Simulation summary

triclinic Fe2HBr6 (P-1) was studied in r2SCAN+U+rVV10, where its average volume per atom equals 28.5 Å³/atom.